Simulation summary

r2SCAN+rVV10 and r2SCAN predicts that orthorhombic BaCaMgP2 [Cmc2_1] has a mean energy of the longitudinal polar phonons of 33 meV. r2SCAN+SOC predicts that CB electrons in GaLiO6Si2 clinopyroxene [C2/c] has a (S²σ/τ)_max at T = 300 K of 2.8 ×10¹⁰ W/(m K² s), a (S²σ/τ)_max at T = 600 K of 7.8 ×10¹⁰ W/(m K² s) and a (S²σ/τ)_max at T = 900 K of 14 ×10¹⁰ W/(m K² s).